According to HSEsol+SOC, the NbAu (100) surface (Cmme, #67) (3.6 Å film) has a vacuum work function of 4.3 eV.